r²SCAN+rVV10 predicts that Rb2Mg2S3 (#12) has an elastic constant C44 of 20.4 GPa, an elastic constant C55 of 9.0 GPa, an elastic constant C66 of 11.6 GPa, an elastic constant C15 of 2.1 GPa, an elastic constant C25 of -1.8 GPa and an elastic constant C35 of -0.6 GPa.
r²SCAN+rVV10 gives Sr4GeTe5 (#79) an elastic constant C16 of -12.4 GPa.
r²SCAN+rVV10 predicts that Ba2ErCl7 (#14) has an elastic constant C46 of 1.7 GPa.
r2SCAN meta-GGA predicts that ordered Ge0.5Si0.5 (#164) has an elastic constant C11 of 178 GPa, an elastic constant C12 of 45.5 GPa, an elastic constant C13 of 27.5 GPa, an elastic constant C33 of 203 GPa, an elastic constant C44 of 49.7 GPa and an elastic constant C14 of 0.9 GPa.